Simulation summary

With time-dependent r²SCAN, we obtain for 2H-SiC an energy loss at the strongest EEL peak by time-dependent density functional theory of 22.6 eV.